At the LDA level, a neutral Al-site vacancy (site 3 of 3) in In4Al3P5Sb2 (space group Cm) (pure-element reservoirs, 42-atom supercell) (remark: doubtful: it includes the strain energy of another functional's geometry) shows a defect formation energy of 3.32 eV.

According to r2SCAN, a neutral S-on-Ge antisite (site 7 of 7) in Ge7S2SeTe4 (space group Cm) (pure-element reservoirs, 42-atom supercell) (remark: doubtful: it includes the strain energy of another functional's geometry) has a defect formation energy of 0.92 eV.

At the PBEsol level, a neutral Zn-site vacancy (site 2 of 2) in Mg3CdZn2S6 (space group R3m) (pure-element reservoirs, 48-atom supercell) (remark: doubtful) shows a defect formation energy of 4.20 eV.

According to r2SCAN+rVV10, a neutral S-site vacancy (site 6 of 7) in Mo4S7Te (space group P3m1) (pure-element reservoirs, 36-atom supercell) has a defect formation energy of 3.43 eV.

At the SevenNet-l3i5 (machine-learned potential) level, a neutral Mg-site vacancy (next to 1 Ag, 4 Au, 6 Mg and 3 Rh) in Mg4RhAu2Ag (space group R-3m) (pure-element reservoirs, 32-atom supercell) shows a defect formation energy of 1.09 eV.

According to HSE06, a neutral O interstitial in Ru3PtNi3Ge4 (space group P3m1) (pure-element reservoirs, 33-atom supercell) (remark: doubtful: it includes the strain energy of another functional's geometry) has a defect formation energy of -1.83 eV.

At the r2SCAN level, neutral interstitial S in BaCaZnS3 (space group Cmcm) (pure-element reservoirs, 36-atom supercell) shows a defect formation energy of 1.30 eV.

At the BLYP level, a neutral H interstitial in Ca2Ir3Si (space group R-3m) (24-atom cell, from the pure elements) (remark: doubtful: it includes the strain energy of another functional's geometry) shows a defect formation energy of 0.17 eV.

At the PBEsol level, a neutral Se-on-Te antisite in Sc4TeSe3 (space group Pmmm) (pure-element reservoirs, 32-atom supercell) shows a defect formation energy of -1.20 eV.

At the PBEsol level, a neutral N-site vacancy (site 2 of 8) in InGa4Al3N8 (space group Cm) (pure-element reservoirs, 32-atom supercell) shows a defect formation energy of 5.11 eV.

At the r2SCAN level, neutral interstitial Bi in AuBiAs (space group P2_13) (pure-element reservoirs, 24-atom supercell) shows a defect formation energy of 2.78 eV.

At the HSE06 level, a neutral Ni-on-Co antisite in MoCoNi2Si5 (space group I-4m2) (pure-element reservoirs, 45-atom supercell) (remark: doubtful: it includes the strain energy of another functional's geometry) shows a defect formation energy of -0.17 eV.